First-principles data

At the r2SCAN+rVV10 level, Ca2Ga2SiO6(OH)2 (I-42m) shows a net magnetization of 0.00 μB per atom.
According to DFT-PBE, Y2Co3Zn14 (R-3m) has a theoretical density of 7.30 g/cm3, an E_compound − E_competing phases of -17 meV atom⁻¹, a cohesive energy of the solid of 2.29 eV atom⁻¹ and a DOS at EF of 0.60 per eV per atom.
According to r2SCAN+rVV10, CaIBr (C2/m) has a formation energy from the elements of -2.05 eV atom⁻¹.
At the DFT-r2SCAN level, Yb₃TlC (Pm3̄m) shows a V/N of 23.3 Å^3/atom.
According to DFT-r2SCAN, SrEuCu4O4 (I-4m2) has a largest local moment of 6.68 Bohr magnetons, a magnetisation μ0M of 0.57 T, a Fermi-level spin polarization magnitude of 98 % and an energy of the lowest non-ferromagnetic order relative to the ferromagnetic state of 3 meV per magnetic atom.
At the DFT-r2SCAN level, Li₃La₃Zn₂Ge₄ (P3̄m1) shows a V/N of 21.5 Å^3/atom.
At the DFT-r2SCAN level, Pt₅TlAs (P4/mmm) shows an incompressibility of 201 GPa.
At the DFT-r2SCAN level, HB₃O₅ (Pca2₁) shows a formation energy from the elements of -2.28 eV atom⁻¹.